DFT results

r2SCAN+rVV10 gives a surface Hf atom (bonded to 6 O, and to N of the adsorbate; 3.0 Å below the adsorbate-free surface's top heavy atom) beside intact adsorbed Al(NMe2)3 on amorphous HfO2 bearing 6.7 OH groups per square nanometer (surface coverage 0.84 nm⁻²) (remark: one small patch, and a learned potential made the glass; at best metastable, as a reacted form is lower) a shortest bond length Hf-O of 2.05 Å, a longest bond length Hf-O of 2.35 Å and a bond length Hf-N (to the adsorbate) of 2.45 Å. BEEF-vdW on rescaled rev-vdW-DF2 geometries gives germanium replacing one titanium atom 1.3 Å below the silicon-terminated (021) face of C49-TiSi2 (a shortest, c intermediate, b longest axis, Ge relaxes off-site) (remark: the same calculation in rev-vdW-DF2 missed its lab check on pure metals; the real surface would probably be partly covered by its own adatoms; a host atom moved far off its site) a substitution energy (Ge taken from solid Ge, Ti returned to solid Ti) of 2.59 eV. r2SCAN on PBEsol geometries gives randomly distributed substitutional Sn on Al sites in cubic RuAl (space group Pm-3m) (6.1 defects per 100 lattice sites, i.e. 12% of the Al sublattice) a density of states at the Fermi level of 0.73 states/(eV atom). HISS predicts that N on O's site near the interface of amorphous Al2O3 on amorphous InGaZnO4 (0.4 Å into the amorphous Al2O3 from interface 2, at a site bonded to 2 Al + 2 In) (remark: one site in one model; includes a wider rearrangement of the stack; not converged with the cell's size; the same calculation in HSE06 missed its lab check) has an effective correlation energy U (charge +2) of 0.97 eV. HISS gives an O vacancy near the interface of SiO2 on relaxed Si0.5Ge0.5(001) (0.0 Å into the amorphous SiO2 from interface 1, at a site bonded to 2 Si) (remark: one site in one model; one charge is only metastable; the same calculation in HSE06 missed its lab check) a transition level above valence band of Si0.5Ge0.5 (0/-1) of 3.79 eV, a transition level above valence band of Si0.5Ge0.5 (0/-2) of 2.68 eV and a transition level above valence band of Si0.5Ge0.5 (-1/-2) of 1.56 eV. DD-r2SCAN gives Sb_Ga in GaP (lowest formation energy configuration for each q) (remark: not checked against measurements) a transition level above valence band (+1/0) of 1.47 eV, a pressure coefficient of the transition level's height above the valence band (+1/0) of 15 meV/GPa and a pressure coefficient of the transition level's depth below the conduction band (+1/0) of -33 meV/GPa. r2SCAN+rVV10 gives polar orthorhombic ZrO2 (space group Pca2_1) with 3.12% of the cations replaced by Sc and 1.56% of the anions replaced by Cl (zero pressure, single Zr31ScO63Cl SQS realization, uniform (no nucleation or domain walls) switching through the tetragonal phase) (remark: this method missed its lab check; real films switch at far lower fields) an intrinsic coercive field from the path's steepest slope (forward) of 10.0 MV/cm and an intrinsic coercive field from the path's steepest slope (backward) of 11.0 MV/cm. r2SCAN ΔSCF on r2SCAN+rVV10 geometries gives a surface O atom (bonded to Ta; accepting an H bond from N; 0.4 Å below the adsorbate-free surface's top heavy atom) beside the adsorbed product of the step O-Zr(NMe2)3* + H2O → O-Zr(NMe2)2(OH)* + HNMe2 (earlier: Zr(NMe2)4 binds at O-H and loses NMe2 as HNMe2) on amorphous Ta2O5 with 4.7 OH per nm² (coverage 0.79 per nm²) (remark: its lab check passed, but had no case like this; one small patch, and a learned potential made the glass; the surface is metastable, as it has a lower form; one NMe2 had taken a further hydrogen beforehand, which the equation doesn't show; the product may have lower forms) a core-level O 1s binding energy (from the vacuum level of the adsorbate-free surface, calibrated to one measured line) of 534.37 eV, a core-level O 1s binding-energy shift (relative to the substrate's own line) of -0.87 eV, an initial-state part of the O 1s shift (relative to the substrate's own line) of -0.89 eV and a final-state (screening) part of the O 1s shift (relative to the substrate's own line) of 0.02 eV. PBEsol on HSE06 geometries gives the (Bi_Si + V_Si) complex in Si (charge +1, spin 1, about Cs symmetry, nucleus: Si with 3 Si at 2.34 to 2.35 Å, with the most spin, mean of 2 alike) (remark: the ground state is unsure; not a gapped ground state in this method; the isotropic part lacks core polarization) an isotropic ²⁹Si hyperfine coupling a of -88.7 MHz and an axial ²⁹Si hyperfine coupling b (A∥ = a + 2b) of -15.9 MHz. RPBE//rev-vdW-DF2 predicts that CH3CH(CH3)OH(ads) → CH3C(CH3)OH(ads) + H(ads) on Mo(110) at a C6H6 precoverage of 1.7 nm⁻² (1.75 nm² surface supercell) (remark: the reactant is unbound in this method, so this means little) has an activation barrier from the adsorbed reactant of 1.12 eV. RPBE predicts that Be_Au in Au (remark: the same calculation in PBEsol missed its lab check) has a relaxation volume of -4.6 Å³, a slope of the formation energy with tensile biaxial strain in the (111) plane of 20 meV/%, a slope of the formation energy with tensile strain under uniaxial stress along [100] (minimum over orientations) of -14 meV/% and a slope of the formation energy with tensile strain under uniaxial stress along [100] (maximum over orientations) of 11 meV/%. DD-r2SCAN gives the (V_Ga + H_i) complex in beta-Ga2O3 (Ga site in a shell of 4 O, mean radius 1.84 Å, charge states -1 and -2 with net moments of 1 μB and 0 μB respectively, the -2 state being metastable) (remark: such barriers missed their lab check, and real ones can be far lower) a classical capture barrier from the configuration-coordinate curves (electron capture at charge -1) of 0.23 eV and a Marcus capture barrier (electron capture at charge -1) of 0.23 eV. B2GP-PLYP-D3(BJ)//ωB97X-D3(BJ) gives the gas-phase dissociative ionization e⁻ + Cr(CO)5(SMe2) → Cr(CO)4(SMe2) + CO⁺ + 2 e⁻ (remark: not checked against measurements) a thermochemical threshold energy at 0 K of 15.79 eV. rev-vdW-DF2 gives the reaction Al(iPr-amd)Cl2* → Al(iPr-amd)Cl* + Cl* on Al/Cu-terminated η2-CuAl(001) (axes b < c < a) (iPr-amd: N,N'-diisopropylacetamidinate) (remark: this method puts whole depositions too far uphill) a reaction energy (each species adsorbed separately) of -0.51 eV. HSE06 on r2SCAN geometries gives a Ga atom (bonded to 4 O; 3.71 Å from the defect) at an O vacancy with one H 2.1 Å away (charge -1; as H on metal; the missing O was bonded to 1 Ga and 3 Zn; the metals nearest to the vacant site are Ga at 1.5 Å, Zn at 1.7 Å, Zn at 1.8 Å, Zn at 2.0 Å and Zn at 3.3 Å) in amorphous In-Ga-Zn-O (In:Ga:Zn = 1:1:2) (remark: such values missed their lab check; a learned potential made the glass; it may ionize in a larger cell; metals trap two of the electrons, and in HSE06 such forms are almost never as stable as charge +1) a quadrupole coupling C_Q of ⁷¹Ga of 24.3 MHz. transition-state theory on r2SCAN+rVV10 predicts that one Kr atom in ZrSiO4 glass (at one cell's bottleneck, in a ring of 1 Zr, 6 Si and 7 O atoms, centred 1.67 Å from the nearest atom of the undisturbed glass, closest contact Kr to O 2.67 Å) (remark: not checked against measurements; a learned potential made the glass; uncertain by an order of magnitude or more; a real film may be far more permeable) has a log10 of the permeability in mol/(m s Pa) (that cell's, dilute gas, 25 °C) of -66.6, a log10 of the permeability in mol/(m s Pa) (that cell's, dilute gas, 200 °C) of -47.4, a log10 of the permeability in mol/(m s Pa) (that cell's, dilute gas, 400 °C) of -37.6 and a log10 of the permeability in mol/(m s Pa) (that cell's, dilute gas, 900 °C) of -27.8. LAK on r2SCAN geometries predicts that a Zn atom (bonded to 4 O; 3.44 Å from the defect) (the lower in coupling of 2 such) at an O vacancy holding two H (charge +2; as one H on metal and a hydroxyl; the missing O was bonded to 2 Ga and 1 Zn; nearest metals Zn at 1.7 Å, Ga at 1.8 Å, Ga at 3.0 Å, Ga at 3.1 Å and Ga at 3.6 Å) in amorphous Ga-Zn oxide (Ga:Zn = 1:1) (remark: such values missed their lab check; a learned potential made the glass; includes a lasting rearrangement of the glass) has a quadrupole coupling C_Q of ⁶⁷Zn of 20.2 MHz. optB88-vdW//rev-vdW-DF2 predicts that the reaction Rh(C2H4)2(acac)* → Rh(C2H4)2* + acac* on Rh(111) precovered with 11.4 Al per nm² (1.57 nm² cell, acac: acetylacetonate) (remark: the same calculation in rev-vdW-DF2 missed its lab check on clean surfaces' barriers; the layer has a lower arrangement that the search missed; the surface itself rearranges; the search may have missed a lower arrangement of the layer) has an energy of the transition state relative to the gas-phase reactant of -4.41 eV. r2SCAN on HSE06 geometries predicts that the (Sc_Al + H_i) complex in AlN (charge 0, spin 1/2, about Cs symmetry, nucleus: N with 4 Al at 1.89 to 1.93 Å and 1 H at 2.09 Å, 2.09 Å from the atom with the most spin, mean of 2 alike) (remark: this charge is never the stable one) has a quadrupole coupling eQVzz/h of ¹⁴N of 0.24 MHz and a net spin on the atom (in its Voronoi cell) of 0.071 electrons. B3LYP-D4/C-PCM predicts that the second transition state in the aqueous oxidation of the Si-H bond of SiH2(CH3)-H (a cluster model of hydrogen-rich SiC or SiCO) by HO2⁻ (3 further explicit waters, etchant at 1 mol/L, multistep oxidation; at this point: H-O forms, Si-H breaks, O-O breaks and H transfer) has a Si-H distance (bond to the leaving group) of 1.628 Å and a magnitude of the imaginary frequency of 652 cm-1. RPBE on rescaled r2SCAN geometries gives interstitial boron diffusion in cubic PtAl2 (space group Fm-3m) (at the energy minimum B displaces one Pt atom and sits on its lattice site) (remark: not checked against measurements; the lowest interstitial has a host atom off its site, which may take a high barrier to reach; in the undisturbed crystal it would dissolve less, bind to vacancies much more strongly and perhaps move faster; reaching this path from the most stable site may cost more) a migration barrier for diffusion in three dimensions (without zero-point energy) of 1.15 eV and a migration barrier for diffusion in three dimensions (with zero-point energy from r2SCAN) of 1.18 eV. r2SCAN+rVV10 with HSE06 band edges gives C_i in tetragonal Al2SbAs (space group P-4m2) (atomically ordered alloy) (remark: a lower state may be missing; such peaks were too low in GaN) an emission peak if radiative (hole capture at charge -1) of 0.65 eV. r2SCAN molecular dynamics gives one impact of a neutral 50 eV Ar atom on hydroxylated α-cristobalite SiO2(101) surface (4.9 ≡Si–OH per nm²) with HCl added at 4.9 per nm² (along the surface normal, aiming point 0.1 Å from the uppermost Si atom, trajectory missing Cl 2.3 Å above the top by 1.42 Å and H 0.8 Å above the top by 0.07 Å, 0 K slab, depth d > 0 below the host's highest atom, d < 0 above it) (remark: one trajectory, not a mean) a kinetic energy of the projectile (at 27.3 fs) of 34.62 eV, a kinetic energy of the projectile (at 33.3 fs) of 21.75 eV, a kinetic energy of the projectile (at 79.1 fs) of 12.66 eV, a kinetic energy of the projectile (at 199.3 fs) of 1.49 eV, a kinetic energy of the projectile (at 354.4 fs) of 1.71 eV and a kinetic energy of the projectile (at 501.3 fs) of 1.88 eV. r2SCAN+rVV10 gives the reaction Se-Se + HCl → Se-Cl + H-Se of one molecule with one Se-Se bond in As2Se3 glass (at one 2.35 Å bond picked for a low transition state and for a low product, with the attacked Se bonded to 1 Se and 1 As, and the leaving Se to 1 Se and 1 As at an angle of 92° to the bond) (remark: a learned potential made the glass) a zero-point correction to the energy of the molecule beside the bond before it reacts (relative to the free gas and the empty glass) of 0.04 eV and a zero-point correction to the reaction energy (from the free gas and the empty glass) of 0.04 eV. r2SCAN predicts that interstitial H near the interface of HfO2 on Ga-terminated GaAs(001) (2.5 Å into the GaAs from interface 2, the lower cation-terminated (001) face of GaAs against HfO2, bonded to 1 As at charge +1, bonded to 1 Ga at charge -1) (remark: one site in one model; one charge is only metastable; the same calculation in HSE06 missed its lab check) has a transition level above valence band of GaAs (+1/0) of 0.88 eV. r2SCAN+rVV10 gives the etch step (*P)2(*PF)InF → the surface without it + InF(g) (InF leaving; once the site has reacted with 1 F2) on bare (110) facet of InP (surface unit cell of 1.47 nm²) (remark: the saddle covers only part of the step) a zero-point correction to the activation barrier of -0.04 eV. r2SCAN gives Zn solute at the Σ5(310)[001] STGB in fcc Al (solute on the most highly compressed Al site, 1.01 nm² of boundary per solute atom) (remark: this method missed its lab check) a segregation energy from a substitutional site in bulk Al (negative if bound) of 0.01 eV. rev-vdW-DF2 gives CH2CH2OH adsorbed on the Ru(0001) surface with 1.9 preadsorbed Cp ligands per nm² (1.59 nm² surface supercell) (remark: this method missed its lab check on clean surfaces; the clean surface's cell may differ in width) a change in adsorption energy from the clean surface (positive if weaker) of 0.16 eV. r2SCAN predicts that the nearest metal to an H on metal at an O vacancy holding two H (charge 0) in amorphous In-Ga oxide (In:Ga = 1:5) (remark: such values missed their lab check; a learned potential made the glass; some sites include a lasting rearrangement of the glass) has a size of the quadrupole coupling C_Q of ⁷¹Ga (mean over 16 sites where that is Ga) of 22.1 MHz, a size of the quadrupole coupling C_Q of ⁷¹Ga (lowest of 16 sites where that is Ga) of 10.5 MHz, a size of the quadrupole coupling C_Q of ⁷¹Ga (highest of 16 sites where that is Ga) of 34.2 MHz, a scatter (1σ) of the size of the quadrupole coupling C_Q of ⁷¹Ga (over 16 sites where that is Ga) of 7.4 MHz, a size of the quadrupole coupling C_Q of ⁷¹Ga (mean over the 5 sites where it's bonded to 3 O and 1 H) of 23.6 MHz and a size of the quadrupole coupling C_Q of ⁷¹Ga (mean over the 10 sites where it's bonded to 4 O and 1 H) of 20.5 MHz. ωB97M-V/SMD//B3LYP-D4 predicts that rupture of the Si–O linkage of Si(OSiH3)(OH)F-OSiH3 (a molecular model of SiO2) on attack by HF together with HCl in water (3 additional explicit water molecules, 1 M preassociated etchant, associative pathway) (remark: this method missed its lab check) has a gas-phase electronic part of the Gibbs energy barrier at 25 °C of -12.5 kJ/mol, a continuum solvation part of the Gibbs energy barrier at 25 °C of -18.3 kJ/mol, a zero-point part of the Gibbs energy barrier at 25 °C of 17.6 kJ/mol, a thermal enthalpy part of the Gibbs energy barrier at 25 °C of -2.7 kJ/mol and an entropic (-TΔS) part of the Gibbs energy barrier at 25 °C of 62.8 kJ/mol. ωB97M-V/C-PCM//B3LYP-D4 predicts that the aqueous cleavage of the Si-O bond of Si(OSiH3)2(OH)-OH (a cluster model of SiO2) by H3PO4 with H3O⁺ (3 further explicit waters, etchant at 1 mol/L, its parts already together, associative path) (remark: this method missed its lab check) has a Gibbs energy barrier at 25 °C (largest rise from the reactants or any minimum reached first) of 66.5 kJ/mol and a log10 of the Eyring rate per bond in s⁻¹ (25 °C, 1 mol/L of preassociated etchant) of 1.1. r2SCAN gives a Zn atom (bonded to 4 O; 3.45 Å from the defect) at an O vacancy (charge +2; the missing O was bonded to 4 Zn; nearest metals Zn at 2.2 Å, Zn at 2.2 Å, Zn at 2.3 Å, Zn at 2.6 Å and In at 2.9 Å) in amorphous In-Zn oxide (In:Zn = 1:5) (remark: not checked against measurements; a learned potential made the glass; without the cell's charged background, about 0.2 eV higher per unit of positive charge; with the core hole its sign may differ) an initial-state Zn 1s binding-energy shift (relative to its element's mean in the defect-free film) of -0.03 eV and an initial-state Zn 1s binding-energy shift (relative to the same atom without the defect) of -0.25 eV.